Calculated properties

Q: What does r2SCAN+SOC give for a neutral Cu vacancy in PdCuIn4 (I422) (24-atom cell)?
A: The density of states within about 0.4 eV of the Fermi level is 0.396 states/eV per atom.

Q: What does r²SCAN give for the (010) surface of Y2Fe2CSn2 (C2/m) (4.1 Å film)?
A: The calculated band gap is 0.00 eV.

Q: What does r²SCAN give for a neutral vacancy on the iron sublattice (site 1 of 2) in FeZnPO5 (P-1) (32-atom simulation cell)?
A: The mean outward shift of the defect site's first shell of neighbours is 0.205 Å and the largest shift of a host atom is 1.034 Å.

Task: estimate the HSE result for a neutral vacancy on the tin sublattice (site 1 of 2) in ordered Sn0.75Ge0.25O2 (C222) (36-atom supercell, elemental reference states) (remark: doubtful: it includes the strain energy of another functional's geometry).
Answer: formation energy 12.38 eV

Q: What does r²SCAN give for niobium on the tellurium site in LaMgNaTeO6 (P21/m) (1-in-4 replacement)?
A: The net spin moment of the cell is 1 μB and the largest spin moment on one atom is 0.179 μB.

Q: What does HSE give for a neutral ruthenium antisite on the platinum site in PtRuCaSi2 (I-4m2) (25-atom simulation cell)?
A: The density of states within about 0.4 eV of the Fermi level is 0.288 states/eV per atom.

Task: estimate the r²SCAN result for a (110) slab of HfO2 (Pca21) (10.9 Å thin film).
Answer: ionization energy 5.90 eV

Task: estimate the r²SCAN result for the (110) surface of ZrTi4Fe5 (P4/mmm) (4.2 Å film) (remark: doubtful).
Answer: work function 3.94 eV

Q: What does r²SCAN give for a neutral Rh vacancy (next to 6 Mo and 6 Rh) in MoRh2 (Cmcm) (36-atom cell)?
A: The density of states within about 0.4 eV of the Fermi level is 0.766 states/eV per atom.

Q: What does r2SCAN+SOC give for a (110) slab of MnCuBaSe3 (Cmcm) (3.8 Å thin film)?
A: The net magnetic moment is 0.67 μB/atom.

Q: What does HSE06+D3 give for an isolated sheet of Hf3S5Te (P31m) (1 ML)?
A: The mean distance to the nearest neighbour is 2.570 Å, the height between the outermost atoms is 3.298 Å and the lattice constant a is 6.362 Å.

Task: estimate the r2SCAN+SOC result for a neutral Y-on-Al antisite in Y2PtAl (P4/mmm) (32-atom cell).
Answer: density of states within about 0.4 eV of the Fermi level 0.561 states/eV per atom

Task: estimate the HSE result for Sc2Ag2Ti2Se5S3 (Cm).
Answer: calculated band gap 0.36 eV

Task: estimate the HISS result for AgRu5MoW (Amm2).
Answer: density of states within about 0.4 eV of the Fermi level 0.408 states/eV per atom

Task: estimate the PET-OMat-S (machine-learned potential) result for Mg2SeTe (I-42d).
Answer: shear modulus (Hill average) 13.62 GPa, Young's modulus (Hill average) 36.73 GPa, elastic constant C11 50.97 GPa, elastic constant C12 34.67 GPa, elastic constant C13 35.15 GPa and elastic constant C33 51.89 GPa

Q: What does HSE give for Ga5InNP4As (R3)?
A: The formation energy is -0.38 eV/atom.